When ZrSi2O6 [C222] (+2.4% biaxial strain in the (001) plane) is calculated with r2SCAN, the electron effective mass is 0.64 electron masses.

When TaRuIrCo [Pmmm] (+0.8% uniaxial strain along [100]) is calculated with r2SCAN, the calculated band gap is 0.00 eV.

When GeZn6O7 [C2/m] is calculated with LDA, the volume is 9.8 Å³ per atom.

When ZrTa [P-3m1] is calculated with PBE, the calculated band gap is 0.00 eV.